initially bare amorphous Al2O3, after replacing 2.7 O per nm² by 2 Cl each, 1.11 nm² cell by r²SCAN+rVV10 (remark: a rebuilt layer, which a real surface needn't reach; from a provisional projection; one patch of a glass that a learned potential made) => ICOHP(Cl-Al), mean for added Cl bonded to 1 Al -7.33 eV, mean chlorine–aluminum bond order (ICOBI) for added chlorine bound to 1 Al 0.85
bare Al(110) following chlorine adsorption, 13.3 × 10¹⁴ cm⁻² Cl added, 0.90 nm² cell by r²SCAN+rVV10 (remark: a rebuilt layer, which a real surface needn't reach; from a provisional projection) => ICOHP(Cl-Al), mean for added Cl bonded to 1 Al -7.29 eV, mean chlorine–aluminum bond order (ICOBI) for added chlorine bound to 1 Al 0.92
AlN(10-10), with one NH2 on each top Al and one H on each top N, after replacing 4.3 NH2 per nm² by Cl, 0.93 nm² cell by r²SCAN+rVV10 (remark: from a provisional projection) => ICOHP(Cl-Al), mean for added Cl bonded to 1 Al -6.65 eV, mean chlorine–aluminum bond order (ICOBI) for added chlorine bound to 1 Al 0.75